Computed values

r²SCAN predicts that (111) cleavage with Zr replacing Cu atoms at the fracture plane in cubic Cu (No. 225) (4.52 Zr per nm² or 1 per 4 primitive cells of the plane, neutral cell, cut between atomic planes 2.06 Å apart) has a rigid separation energy (at a rigid opening of 0.25 Å) of 0.238 J/m², a rigid separation energy (at a rigid opening of 0.45 Å) of 0.602 J/m², a rigid separation energy (at a rigid opening of 0.51 Å) of 0.720 J/m², a rigid separation energy (at a rigid opening of 0.65 Å) of 0.991 J/m², a rigid separation energy (at a rigid opening of 0.9 Å) of 1.436 J/m² and a rigid separation energy (at a rigid opening of 1.4 Å) of 2.081 J/m².